Calculated properties

At the DD-PBE0 on HSE06 geometries level, lanthanum incorporated on the zirconium sublattice in monoclinic zirconium oxide (P2_1/c, no. 14) (charge 0, spin 1/2, about C1 symmetry, nucleus: Zr with 7 O at 2.01 to 2.34 Å, 2.12 Å from the atom with the most spin) (remark: a lower, rearranged state exists; the isotropic part is numerically unsure by about 3 MHz; the isotropic part lacks core polarization) shows an isotropic component of the ⁹¹Zr hyperfine tensor of 13.6 MHz.